crystal; space group; case; functional; remark; result
Rh; Fm-3m; cleavage through a sheet of Zr on Rh sites in the (111) plane, 4.0 Zr per nm² or 1 per 4 primitive cells of the plane, neutral cell, cut between atomic planes 2.19 Å apart; r²SCAN; r2SCAN probably overstates the clean faces' magnetism; "normal traction T_n at rigid opening δ = 0.25 Å 27.0 GPa; normal traction T_n at rigid opening δ = 0.45 Å 32.4 GPa; normal traction T_n at rigid opening δ = 0.5 Å 32.6 GPa; normal traction T_n at rigid opening δ = 0.65 Å 31.4 GPa; normal traction T_n at rigid opening δ = 0.9 Å 26.6 GPa; normal traction T_n at rigid opening δ = 1.4 Å 15.8 GPa"
CuBe intermetallic; Pm-3m, cubic; brittle cleavage parallel to the (110) crystallographic plane, interlayer spacing 1.89 Å at the cut, mixed Cu/Be termination on both faces; r²SCAN; -; "normal traction T_n at rigid opening δ = 1.4 Å 15.7 GPa; normal traction T_n at rigid opening δ = 1.9 Å 5.74 GPa; normal traction T_n at rigid opening δ = 2.6 Å 1.66 GPa; normal traction T_n at rigid opening δ = 3.6 Å 0.44 GPa"
Ti (titanium); P6_3/mmc, hexagonal; brittle cleavage parallel to the (10-11) crystallographic plane, split where the atomic layer spacing is 1.86 Å; r²SCAN; "in r2SCAN the structure is unstable, or nearly so, even before it's strained; r2SCAN probably overstates the clean faces' magnetism"; "normal traction T_n at rigid opening δ = 0.15 Å 9.70 GPa; normal traction T_n at rigid opening δ = 0.3 Å 15.3 GPa; normal traction T_n at rigid opening δ = 0.45 Å 14.5 GPa; normal traction T_n at rigid opening δ = 0.6 Å 16.1 GPa; normal traction T_n at rigid opening δ = 0.8 Å 18.2 GPa; normal traction T_n at rigid opening δ = 1.05 Å 18.9 GPa"